Compound; Space group; Case; Method; Remark; Result; measured
α-cristobalite SiO2(101) with 4.9 single silanols per nm²; -; "C atom (in C11H24N3Zr; bonded to H, 2 C and Zr; one of 5 alike) of reacted ZrCp(NMe2)3 (turned into C11H24N3Zr (with H from the slab, on O)), coverage 0.61 per nm²"; HSE06 ΔSCF on r²SCAN+rVV10 geometries; "not checked against measurements; other products may be lower"; core-level C 1s binding-energy shift (relative to C bonded to H, 2 C and Zr in gaseous ZrCp(NMe2)3) 0.56 eV; -
amorphous InGaZnO4 generated with a cooling rate of 3 K/ps; -; "In atom (bonded to 5 O; to 6 O without the defect; 2.42 Å from the defect) at an O vacancy (charge +2; the missing O was bonded to 2 In, 1 Ga and 1 Zn; nearest metals Zn at 2.0 Å, In at 2.4 Å, Ga at 2.6 Å, In at 2.8 Å and Zn at 3.2 Å)"; r2SCAN; "such values missed their lab check, which had only other elements; a learned potential made the glass"; "¹¹⁵In quadrupolar coupling constant C_Q 258 MHz; electric-field-gradient (EFG) asymmetry η 0.11"; -
aniline adsorbed on bare wurtzite ZnO(10-10); -; molecularly adsorbed at 0.75 per nm²; ωB97M-V//r²SCAN+rVV10; -; adsorption energy E_ads (negative = exothermic) -1.92 eV; -
Cu2O(100) with 5.6 bridging OH per nm² (a model of copper's native oxide); -; "reaction O-H* + HfCl4 → O-HfCl3* + HCl at a full inhibitor layer of 3-hexyne (bound by hexyne + H* → C6H11*; 2.8 per nm²), 1.43 nm² cell, gas at 10 Pa"; transition-state theory on rev-vdW-DF2//r²SCAN+rVV10; "not checked against measurements; a higher saddle may lie on the way; an unconfirmed saddle; the rate leaves out the wait in a deeper state, so may be far too fast; with estimated vibrations"; log10 of net reaction events per site per second at 250 °C, disregarding competing reactions 0.0; -
amorphous Al2O3 with a surface OH density of 7.2 nm⁻²; -; "surface O atom (bonded to H and Al, and to B of the adsorbate; 0.2 Å below the adsorbate-free surface's top heavy atom) beside intact adsorbed BH3, at a coverage of 0.90/nm²"; HSE06 ΔSCF on r²SCAN+rVV10 geometries; "its lab check passed, but had no case like this; one small patch, and a learned potential made the glass; the surface is metastable, as it has a lower form; a bond of the surface opens"; "O 1s core-electron binding energy (CEBE) from the adsorbate-free substrate's vacuum level on a scale anchored to one measured line 538.20 eV; XPS chemical shift of O 1s from the substrate component 2.21 eV"; -
tungsten at a Σ5 coincidence-site-lattice symmetric tilt boundary in fcc Ir, (310) plane and [001] tilt axis; -; occupying Ir lattice sites, 4.28 solutes per nm²; r2SCAN; -; "shortest tungsten-iridium distance 2.62 angstrom; Bader partial charge on the W solute 1.40 e; extra boundary-normal displacement of the grains compared with the clean boundary (positive = expansion) 0.02 angstrom"; -
CHCHCCHCH* on Mo(110); -; -; r²SCAN+rVV10//rev-vdW-DF2; the same calculation in rev-vdW-DF2 missed its lab check; formation energy w.r.t. CH4(g) + H2(g) 3.70 eV; -
isolated system of one neutral aluminum atom and one neutral technetium atom; -; zero of energy at infinitely separated atoms, lowest electronic state obtained; scalar-relativistic CCSD(T); not checked against measurements; potential energy of interaction with the atoms 2.2 Å apart -1.272 eV; -
GaN(0001) with 3/4 ML OH and 1/4 ML H2O on the top-layer Ga atoms; -; reaction OH* + aniline → NHPh* + H2O, A = 1.05 nm², P = 10 Pa; transition-state theory on rev-vdW-DF2//r²SCAN+rVV10; "this method missed its lab check on sticking probabilities; other bonds change too; the polar slab has an unscreened field; the slab has a lower form"; "activation energy of the reaction from the adsorbed state, from the local Arrhenius slope at 250 °C 1.09 eV; log10 of the rate constant from the adsorbed state in s⁻¹ at 250 °C -0.5; lg(k_rev/s⁻¹), T = 250 °C 5.6; log10 of the reactive uptake coefficient at 250 °C -12.5"; -
6-layer stack of H-MoTe2 in AbA BcB AbA BcB AbA BcB stacking; -; stacking sequence read from the bottom up, capital letters denote anions; r²SCAN+rVV10; not checked against measurements; "share of the VBM partial charge density in layer 6 from the bottom 2 %; E_CBM at wave vector 0.60 × ΓK w.r.t. the vacuum above the top surface -4.021 eV; wavefunction weight on layer 1 from the bottom at the conduction band edge Ec 6 %; wavefunction weight on layer 2 from the bottom at the conduction band edge Ec 15 %; wavefunction weight on layer 3 from the bottom at the conduction band edge Ec 30 %; wavefunction weight on layer 4 from the bottom at the conduction band edge Ec 24 %"; -
cubic indium oxide; -; Sr(In), indium site of S6 point symmetry, charge q = -1, scattering from mobile carriers omitted, [defect] = 1 × 10²⁶ m⁻³; r²SCAN + T-matrix and Boltzmann transport; "this method missed its lab check on dopants that give free carriers; the defect's scattering is probably a little low"; "thermal conductivity (lattice part, 200 K) 20.0 W/(m K); thermal conductivity (lattice part, 400 K) 8.96 W/(m K); thermal conductivity (lattice part, 600 K) 6.03 W/(m K)"; -
amorphous HfO2 with 6.7 OH per nm²; -; reaction OH* + benzotriazole → C6H4N3* + H2O, 1.19 nm² cell; HSE06-D3(BJ)//r²SCAN+rVV10; "not checked against measurements; one patch of a glass that a learned potential made; other bonds change too"; "reaction energy with the products still adsorbed, referenced to the separated reactants -1.31 eV; reaction energy from the separated reactants to the separated products 0.54 eV; energy required to desorb the gaseous product 1.85 eV"; -
Ta on W's site in free-standing monolayer WSe2 (2H) under 2% biaxial tension; -; -; HSE06; not checked against measurements; ΔHf of the neutral defect from bcc Ta and bcc W -0.87 eV; -
AlIr; Pm-3m; free-standing [110] NW (diameter 1.21 nm), Al18Ir18 per period, 36 atoms in total; PBEsol on rescaled r²SCAN geometries; this method missed its lab check on elements' work functions; work function Φ 4.64 eV; -
amorphous indium gallium zinc oxide with an atomic ratio of In:Ga:Zn = 1:4:1; -; "O atom (bonded to 3 Ga; 3.79 Å from the defect) (the 3rd highest in coupling of 3 such) at interstitial H (charge -1; as a hydroxyl; nearest metals Ga at 2.4 Å, In at 2.4 Å, Ga at 2.6 Å, Ga at 2.7 Å and Ga at 3.3 Å)"; LAK on r²SCAN geometries; "such values missed their lab check; a learned potential made the glass; metals trap two of the electrons, and in HSE06 such forms are almost never as stable as charge +1; includes a lasting rearrangement of the glass"; ¹⁷O quadrupole coupling C_Q (eQV_zz/h) 3.45 MHz; -
3C-gallium phosphide; -; H(P), uncharged, H shifted off its lattice site, akin to an interstitial next to a vacancy, 1E20 defects per cm³; PBEsol (partly with r²SCAN force constants) + T-matrix and Boltzmann transport; the same calculation in r2SCAN missed its lab check; "average inverse relaxation time for phonon-defect scattering at 0.5 THz 0.044 ns⁻¹; average inverse relaxation time for phonon-defect scattering at 1 THz 0.88 ns⁻¹; average inverse relaxation time for phonon-defect scattering at 1.5 THz 7.8 ns⁻¹; average inverse relaxation time for phonon-defect scattering at 2 THz 83 ns⁻¹; average inverse relaxation time for phonon-defect scattering at 3 THz 77 ns⁻¹"; -
5-fold site of α-AlF3(01-12); -; ligand transfer F* + TiCl4 → Cl* + TiFCl3, which hands Cl to a top Al atom (originally bonded to 5 F), 1.92 nm² surface cell; ωB97M-V//r²SCAN+rVV10; "r2SCAN+rVV10 missed its lab check on barriers; a higher saddle may lie on the way; a lower path may exist; the saddle may be that of another motion"; "activation energy Ea, referenced to the adsorbed state 1.08 eV; relative energy of the transition state, with the separated reactants as zero -0.48 eV; energy barrier of the back reaction from the adsorbed products 0.02 eV"; -
gaseous Si(OH)4; -; -; PBE0-D3(BJ); -; "d(Si-O), centre to ligand 1.631 angstrom; intrinsic atomic orbital partial charge on the central silicon 1.85 e; q_Bader(Si), central atom 3.28 e"; -
a 2-atom Ag cluster on Ru(0001), with a full layer of H in fcc hollows; -; lowest form found, unreacted with the surface; r²SCAN+rVV10; this method missed its lab check; "Eb/n relative to isolated adatoms (positive = attractive) 0.11 eV; binding energy of one atom to the rest of the adsorbed cluster, relative to an isolated adatom (positive if bound) 0.21 eV; formation energy per atom with respect to bulk metal 1.07 eV; average energy per atom needed to remove all atoms of the cluster from the surface to vacuum as free atoms 2.10 eV"; -
niobium (110) surface; Im-3m; without surface reconstruction; LDA on rescaled PBEsol geometries; not checked against measurements; surface energy γ 2.38 J/m^2; Nb (Im-3m): mean surface energy = 2.1 J/m² (high temperature, printed temperature unit doubtful)
the gas-phase reaction AlH2(EtCp) → AlH + cyclo[C(CH2CH3)CHCH2CHCH]; -; -; CCSD(T)//PBE0-D3(BJ); the same calculation in ωB97M-V missed its lab check; molar reaction enthalpy at 298 K 191.3 kJ mol⁻¹; -
ZB gallium arsenide; -; (C(As) + Va(As)) complex, most stable geometry for each charge state; HSE06; "the pair may not be bound; a charge isn't stable at this strain"; "thermodynamic transition level ε(0/-2) relative to the valence band maximum at a hydrostatic volumetric strain of +1.5% 1.185 eV; (0/-2) transition level above the valence band maximum under +2% biaxial (001) in-plane strain, for the lowest-energy orientation 1.040 eV"; -
β-gallium oxide; -; Sb(Ga), Ga(oct) site, charge state 0, [defect] = 1 × 10²⁰ cm⁻³; HSE06 (partly with r²SCAN force constants) + T-matrix and Boltzmann transport; "the same calculation in r2SCAN missed its lab check; the longest shear waves are probably too slow"; average inverse relaxation time for phonon-defect scattering at 1 THz 0.69 ns⁻¹; -
gas-phase reaction Si(SiH3)(OMe)3 → Si(OMe)3 + SiH3; -; -; a collision-limit estimate on PBE0-D3(BJ); not checked against measurements; "upper bound on log10(k∞/s⁻¹) at 200 °C -17.4; upper bound on log10(k∞/s⁻¹) at 300 °C -11.2; upper bound on log10(k∞/s⁻¹) at 400 °C -6.9"; -